First-principles data

C<sub>10</sub>H<sub>16</sub>N<sub>2</sub>O<sub>2</sub> [P-1], pressurized to 1 GPa; DFT (LDA) (remark: doubtful); electron band mass 2.34 mₑ
ordered In<sub>0.5</sub>Al<sub>0.5</sub>P<sub>0.75</sub>Sb<sub>0.25</sub> [R3m]; DFT (LDA); electronic DOS in a window of about ±0.2 eV centered on the Fermi energy 0.077 states/eV per atom
21R-SiC [R3m], under +6.75% shear between [1-100] and [11-20]; DFT-PBEsol; hole effective mass m<sub>h</sub>* harmonically averaged over directions 0.621 mₑ; energy relative to the unstrained structure 27.89 meV atom⁻¹; shear stress τ 12.77 GPa; vs experiment: unstrained SiC (α, P63mc): hole mass = 1 m_e (weighted average)
MnIrCoAl [F-43m]; PBEsol+DMFT; calculated VBM–CBM gap 0.00 eV
TiIr intermetallic [P4/mmm], under +5.4% shear between [001] and [100]; DFT-r2SCAN; electronic DOS in a window of about ±0.2 eV centered on the Fermi energy 0.865 states/eV per atom; average Fermi velocity 4.589 10⁵ m/s; energy relative to the unstrained structure 10.72 meV atom⁻¹; shear stress τ 4.287 GPa
H<sub>4</sub>FeNBr<sub>3</sub> [P6<sub>3</sub>]; DFT-HSE06; magnetic moment per atom 0.44 μB per atom
C<sub>12</sub>H<sub>12</sub>CrO<sub>6</sub> [R3], pressurized to 1 GPa; r2SCAN+D3(BJ) (remark: without LO-TO splitting); highest-frequency Γ mode without LO–TO splitting 3312 cm^-1
Ta2ReS4Se2 [P3m1]; r2SCAN+D3(BJ); E<sub>f</sub> -0.92 eV atom⁻¹
Al<sub>4</sub>GaN<sub>2</sub>As<sub>3</sub> [I-4m2]; DFT-HSE06; Debye temperature from elastic constants 481.4 K
CrTe<sub>2</sub> (chromium telluride) [Pnnm], biaxially strained by +1% in the (001) plane; DFT-HSE06 (remark: not the ground state); highest spin magnetic moment among all atomic sites 3.087 Bohr magnetons
TlNiGaF<sub>6</sub> (thallium nickel gallium fluoride) [P312]; DFT-PBEsol; calculated VBM–CBM gap 1.54 eV
MnCo<sub>2</sub>InN (manganese cobalt indium nitride) [P4/mmm]; PBEsol+SOC; magnetic moment per atom 0.50 μB per atom
Ge7S2SeTe4 [R3m]; DFT-PBEsol; atomic volume 23.5 Å3/atom
BaYPt<sub>4</sub> intermetallic [F-43m]; DFT-PBEsol; electronic DOS in a window of about ±0.2 eV centered on the Fermi energy 0.706 states/eV per atom
VSn<sub>2</sub>PtS<sub>8</sub> (vanadium tin platinum sulfide) [P-3m1], in the ferromagnetic phase; TM; highest spin magnetic moment among all atomic sites 1.193 Bohr magnetons
ZrIrCo intermetallic [Imma]; DFT-r2SCAN; longest center-to-vertex distance in the Co coordination polyhedron 2.515 Å
Cs<sub>2</sub>LaInI<sub>6</sub> (cesium lanthanum indium iodide) [P4/mmm]; DFT-HSE06; calculated VBM–CBM gap 0.00 eV
rock-salt ScSe [Fm-3m], biaxially strained by -3% in the (111) plane; GW (G0W0@PBEsol); calculated VBM–CBM gap 0.00 eV
ZnSnO<sub>3</sub> (zinc tin oxide) [Amm2]; SOGGA; atomic volume 16.6 Å3/atom
HfPtVS6 [P312], on the lattice of HfZrVS6; rev-vdW-DF2; calculated VBM–CBM gap 0.00 eV
MgFe<sub>2</sub>O<sub>3</sub> (magnesium iron oxide) [C2/m]; DFT-PBEsol; E<sub>f</sub> -1.55 eV atom⁻¹
La<sub>3</sub>Mg<sub>4</sub>Lu intermetallic [P4/mmm], biaxially strained by +0.75% in the (001) plane; DFT-PBEsol; atomic volume 28.6 Å3/atom
SrAsP<sub>2</sub> [P-1], same cell size and shape as BaAsP<sub>2</sub>; DFT-PBEsol; polycrystalline shear modulus in the Voigt-Reuss-Hill approximation 19.11 GPa; isotropic Young's modulus in the Voigt–Reuss–Hill (VRH) scheme 47.64 GPa; ν<sub>VRH</sub> 0.246; v<sub>L</sub> (polycrystal) 3.889 km/s; transverse elastic wave velocity in the polycrystal 2.256 km/s
Cu<sub>5</sub>AgP (copper silver phosphide) [P4/mmm]; DFT-r2SCAN; electronic DOS in a window of about ±0.2 eV centered on the Fermi energy 0.303 states/eV per atom
ScSbSe<sub>3</sub>, freestanding sheet; DFT-HSE06; calculated min. direct gap 1.871 eV
Cs<sub>2</sub>U<sub>2</sub>O<sub>7</sub> (cesium uranium oxide) [C2/m], under biaxial strain of +2.25% in the (001) plane, other dimensions fixed; B3PW91; calculated VBM–CBM gap 3.75 eV
CeAu2P2 [I4/mmm]; TM; E<sub>f</sub> -0.54 eV atom⁻¹
TlMoOF<sub>2</sub> [P4/mmm]; SevenNet-l3i5 (machine-learned potential); compression modulus 112 GPa
MoZrV<sub>2</sub>Se<sub>8</sub> (molybdenum zirconium vanadium selenide) [P2/m], pressurized to 1 GPa; rev-vdW-DF2; electronic DOS in a window of about ±0.4 eV centered on the Fermi energy 0.660 states/eV per atom; spin polarisation of the electronic states near the Fermi level 8.60 %; highest spin magnetic moment among all atomic sites 0.677 Bohr magnetons
Mg<sub>6</sub>Pd<sub>8</sub>BiAs (magnesium palladium bismuth arsenide) [P2/m]; DFT-r2SCAN; E<sub>f</sub> -0.61 eV atom⁻¹
CsBrF<sub>2</sub> [R-3m]; DD-r2SCANH; calculated VBM–CBM gap 7.80 eV
Mn3MoO6 [R-3]; LDA+SOC; magnetic moment per atom 1.48 μB per atom